DFT results

Experiment gives AgP2 (P21/c) a formation enthalpy of -10.7 kcal/mol (298 K).
Task: estimate the r²SCAN+rVV10+SOC result for silver diphosphide in P21/c (remark: doubtful: it includes the strain energy of another functional's geometry).
Answer: formation energy 0.0 eV/atom

Task: estimate the PBEsol result for YHfN2 in R-3m.
Answer: density of states within about 0.2 eV of the Fermi level 0.218 states/eV per atom, mean Fermi velocity 9.018 10⁵ m/s, shear modulus (Hill average) 165.0 GPa, Young's modulus (Hill average) 397.8 GPa, elastic constant C11 436.2 GPa and elastic constant C12 107.4 GPa

Task: estimate the PET-MAD-S 1.6 (machine-learned potential) result for ordered In0.5Ga0.5F3 in R-3.
Answer: volume 13 Å³/atom

Q: What does r2SCAN give for ordered AlP0.6As0.4 in Cm?
A: The lattice constant a is 13.03 Å, the lattice constant b is 3.930 Å, the lattice constant c is 9.626 Å, the density is 2.924 g/cm³, the mean distance to the nearest neighbour is 2.389 Å and the β of the conventional cell is 119.5 °.

Q: What does HSE06 give for hexagonal InFeO3 in P63/mmc (remark: not the ground state)?
A: The magnetic moment is 1.0 μB/atom.

Q: What does r2SCAN give for ordered InP0.8As0.2 in I-4m2 (remark: without LO-TO splitting)?
A: The highest zone-center phonon is 331 cm-1.

Q: What does PET-OMAD-S (machine-learned potential) give for MoV2B6 in P6/mmm?
A: The elastic constant C44 is 203.7 GPa, the Poisson's ratio (Hill average) is 0.212, the longitudinal speed of sound in a polycrystal is 9.164 km/s, the transverse speed of sound in a polycrystal is 5.542 km/s and the elastic Debye temperature is 912.8 K.

Q: What does PBEsol give for CsWBr6 in R-3m?
A: The volume is 33 Å³/atom.